First-principles data

DFT-LDA gives a thin film exposing the (001) face of Mg2ZnO3 (about 13 Å thick ({100} on the underlying cubic axes), with Cu for the outermost Zn) a mean density of states in a window of roughly ±0.2 eV centred on EF of 0.402 states/eV per atom. DFT (PBEsol) gives TiNbMo4 in #65 a mean density of states in a window of roughly ±0.2 eV centred on EF of 0.577 states/eV per atom, a shear modulus (VRH average) of 103.0 GPa, a polycrystalline Young's modulus (Hill) of 268.8 GPa, a Poisson's ratio (Hill) of 0.305, an isotropic aggregate VP of 6.289 km/s and a S-wave velocity of the polycrystalline material of 3.330 km/s.